First-principles data

a Zn adatom on Au(100) was studied in r2SCAN+rVV10, where its distance to the nearest Au atom (at its lowest site) equals 2.52 Å, its height above the clean surface's outermost atom (at its lowest site) equals 1.26 Å, its Bader charge (at its lowest site) equals 0.52 e and its magnitude of its Hirshfeld spin moment (at its lowest site) equals 0.00 μB.